DFT results

trigonal SrAl2C2 [P-3m1], +1.6% (0001) biaxial strain | WC | average volume per atom 14.5 Å^3/atom